Calculated properties

orthorhombic LaMnIn₄ (No. 51)
functional: r2SCAN with spin–orbit coupling
MAE density: 0.72 MJ/m³
magnetocrystalline anisotropy energy: 0.66 meV per magnetic atom

rhombohedral Rb₃NaCe₃S₈ (No. 166)
functional: r2SCAN+rVV10
Na quadrupolar coupling constant CQ (absolute value): 1.13 MHz
highest pure quadrupole resonance frequency of sodium: 0.566 MHz
principal EFG component Vzz at the Ce site: 11.9 ×10²¹ V/m²
(Vxx − Vyy)/Vzz at the Ce site: 0.20